At the HISS level, ordered Ga0.2Sc0.4Al0.4N (space group C2, monoclinic) shows a K0 of 190 GPa.
At the HISS level, VPd2Pt (space group P4/mmm, tetragonal) shows a K0 of 192 GPa.